Simulation summary

Crystal & Space group & Case & Theory & Remark & Result \\
\hline
RhCu$_3$Pd$_2$ & P4/mmm & - & r²SCAN & - & density of electronic states g(E) within roughly 0.2 eV on either side of the Fermi level 0.878 states/eV per atom; near-E$_F$ spin polarization -45.21 %; maximum local spin moment 0.810 μ_B \\
CoPtTi$_2$Si$_4$ & Pm & in the unit cell of CoPtNi$_2$Si$_4$ & GGA-PBEsol & - & density of electronic states g(E) within roughly 0.2 eV on either side of the Fermi level 0.607 states/eV per atom \\
Fe$_4$CoZn$_5$ & P4/mmm & - & GGA-PBEsol & - & density of electronic states g(E) within roughly 0.2 eV on either side of the Fermi level 0.729 states/eV per atom; near-E$_F$ spin polarization -56.55 %; maximum local spin moment 2.303 μ_B; uniaxial magnetocrystalline anisotropy constant K$_u$ (positive for easy axis) -0.831 MJ/m³; orbital part of the moment on the most strongly magnetic element 0.058 μ_B \\
W2HfS2Se4 & P3m1 & - & r²SCAN & - & density of electronic states g(E) within roughly 0.2 eV on either side of the Fermi level 0.094 states/eV per atom \\
Co3Zn & Imm2 & on the lattice of Rh3Zn & r²SCAN & - & density of electronic states g(E) within roughly 0.2 eV on either side of the Fermi level 0.916 states/eV per atom; Fermi-surface average of v$_F$ 2.572 10⁵ m/s; near-E$_F$ spin polarization -70.18 %; maximum local spin moment 1.980 μ_B \\
CaCrO$_2$ & P4/mmm & - & r²SCAN & not the ground state & density of electronic states g(E) within roughly 0.2 eV on either side of the Fermi level 0.403 states/eV per atom; Fermi-surface average of v$_F$ 2.784 10⁵ m/s; near-E$_F$ spin polarization 63.73 %; maximum local spin moment 2.935 μ_B \\
Ir$_4$NiCu$_5$ & P3m1 & - & HISS & - & density of electronic states g(E) within roughly 0.2 eV on either side of the Fermi level 0.382 states/eV per atom; near-E$_F$ spin polarization -8.38 %; maximum local spin moment 1.254 μ_B \\
HfGe$_2$ & Cmcm & - & r²SCAN & - & density of electronic states g(E) within roughly 0.2 eV on either side of the Fermi level 0.263 states/eV per atom \\
Al$_5$N$_3$PAs & R3m & - & LAK & - & density of electronic states g(E) within roughly 0.2 eV on either side of the Fermi level 0.081 states/eV per atom \\
ScPd$_6$Ge$_2$ & P$\bar{6}$2m & in the unit cell of ScPd$_6$Sn$_2$ & GGA-PBEsol & - & density of electronic states g(E) within roughly 0.2 eV on either side of the Fermi level 0.365 states/eV per atom; Hill-averaged shear modulus G$_H$ 25.53 GPa; E$_{Hill}$ 70.68 GPa; elastic modulus C$_{11}$ 147.2 GPa; elastic modulus C$_{12}$ 111.3 GPa; elastic modulus C$_{13}$ 78.47 GPa \\
Ta$_4$SnC$_2$As & P$\bar{6}$m2 & under biaxial strain of +2.4% in the (0001) plane, other dimensions fixed & r²SCAN-L & - & density of electronic states g(E) within roughly 0.2 eV on either side of the Fermi level 0.373 states/eV per atom \\
PuSe$_2$ & P4/nmm & under biaxial strain of +1.5% in the (001) plane, other dimensions fixed & TASK & - & density of electronic states g(E) within roughly 0.2 eV on either side of the Fermi level 0.886 states/eV per atom; near-E$_F$ spin polarization 85.11 %; maximum local spin moment 5.169 μ_B \\
TiIr$_3$SiGe & P$\bar{6}$m2 & in the unit cell of TiNi$_3$SiGe & r²SCAN & - & density of electronic states g(E) within roughly 0.2 eV on either side of the Fermi level 0.758 states/eV per atom \\
NiV$_2$Ge$_2$ & C2/m & - & r²SCAN & doubtful: the average over energy may be far from the value at the Fermi level itself, and can even change the other way & density of electronic states g(E) within roughly 0.2 eV on either side of the Fermi level 0.657 states/eV per atom \\
Ca3Au2AgTl3 & P-62m & +3% biaxial strain in the (0001) plane & r²SCAN & doubtful & density of electronic states g(E) within roughly 0.2 eV on either side of the Fermi level 0.539 states/eV per atom; total energy per atom referenced to zero strain 12.91 meV per atom \\
WAu$_4$ & I4/mmm & - & GGA-PBEsol & doubtful & density of electronic states g(E) within roughly 0.2 eV on either side of the Fermi level 0.493 states/eV per atom \\
Cu$_2$Ag & P6$_3$/mmc & - & TM & - & density of electronic states g(E) within roughly 0.2 eV on either side of the Fermi level 0.283 states/eV per atom \\
Hg$_2$PoTe & P4/mmm & under uniaxial strain of +1% in the [110] direction & r²SCAN & - & density of electronic states g(E) within roughly 0.2 eV on either side of the Fermi level 0.603 states/eV per atom; Fermi-surface average of v$_F$ 7.470 10⁵ m/s; total energy per atom referenced to zero strain 0.674 meV per atom; σ (uniaxial, tension positive) 0.681 GPa \\
NiPtBi$_3$ & P2$_1$/m & external pressure of 4 GPa & HSE & - & density of electronic states g(E) within roughly 0.2 eV on either side of the Fermi level 0.381 states/eV per atom \\
Ba$_2$SrScO$_6$ & Fm$\bar{3}$m & external pressure of 2 GPa & GGA-PBEsol & - & density of electronic states g(E) within roughly 0.2 eV on either side of the Fermi level 1.480 states/eV per atom \\
CdAsP & C2 & external pressure of 0.5 GPa & DFT-LDA & - & density of electronic states g(E) within roughly 0.2 eV on either side of the Fermi level 0.304 states/eV per atom \\
Li$_4$Zn$_3$ & P6/mmm & - & WC & - & density of electronic states g(E) within roughly 0.2 eV on either side of the Fermi level 0.317 states/eV per atom; Hill-averaged shear modulus G$_H$ 22.29 GPa; E$_{Hill}$ 57.52 GPa; energy relative to the I4/mmm phase -53.57 meV per atom; Poisson's ratio (Voigt–Reuss–Hill average) 0.290 \\
Lu2ZnSi2 & Immm & - & HSE12s+SOC & - & density of electronic states g(E) within roughly 0.2 eV on either side of the Fermi level 0.482 states/eV per atom \\
Eu2STe & P4/mmm & +3% uniaxial strain along [100] & r²SCAN & doubtful: the average over energy may be far from the value at the Fermi level itself, and can even change the other way & density of electronic states g(E) within roughly 0.2 eV on either side of the Fermi level 1.769 states/eV per atom \\